Simulation summary

Task: estimate the HSE06@PBE result for ordered Ge0.5Si0.5O2 [C2221].
Answer: computed lowest direct bandgap 6.124 eV